Computed values

[CHGNet 0.3.0 (machine-learned potential)] LaTiNO2 (Pmma): energy relative to the Imma phase = 7.59 meV per atom
[SevenNet-l3i5+D3(BJ) (machine-learned potential)] rhombohedral LaAlO3: energy relative to the Imma phase = -0.04 meV per atom
[LDA] orthorhombic SrZrO3 (Pnma) (remark: doubtful: it includes the strain energy of another functional's geometry): energy relative to the Imma phase = -7.64 meV per atom
[PBEsol] cubic Cd2SnO4 (Fd-3m) (remark: doubtful: it includes the strain energy of another functional's geometry): energy relative to the Imma phase = 102.7 meV per atom
[r²SCAN] orthorhombic BaPbO3 (Imma), started as C2/m (remark: doubtful: it includes the strain energy of another functional's geometry): energy relative to the Imma phase = -0.01 meV per atom
[LDA] cubic PbHfO3 (remark: doubtful: it includes the strain energy of another functional's geometry): energy relative to the Imma phase = 27.02 meV per atom
[EAM (force field)] orthorhombic WMo (Imma), started as C2/m: energy relative to the Imma phase = 0.00 meV per atom
[PBEsol] Ca3GeS (Pm-3m): energy relative to the Imma phase = 155.5 meV per atom
[rSCAN] stishovite (SiO2) (remark: doubtful: it includes the strain energy of another functional's geometry): energy relative to the Imma phase = 118.7 meV per atom
[PBEsol+D3(BJ)] tetragonal SrSnO3 (I4/mcm): energy relative to the Imma phase = 4.51 meV per atom
[SevenNet-l3i5 (machine-learned potential)] spinel MgV2O4 (Fd-3m) (remark: not the ground state): energy relative to the Imma phase = -63.29 meV per atom
[PBEsol] rhombohedral YAlO3 (R-3c): energy relative to the Imma phase = 2.19 meV per atom
[PBE] orthorhombic MgF2 (Imma), started as C2/m: energy relative to the Imma phase = -0.01 meV per atom